Q: What does r2SCAN+rVV10 give for the reaction O-SiHCl2* + H2O → O-SiHCl(OH)* + HCl (co-reactant's ligand exchange; following O-H* + SiHCl3 → O-SiHCl2* + HCl; the grafted Si is bonded to one O of the surface) on low-cristobalite SiO2(101) with 4.9 single silanol groups per square nanometre (1.63 nm² cell)?
A: The length of the new Si-O bond in the product is 1.63 Å and the length of the new H-O bond in the product is 0.98 Å.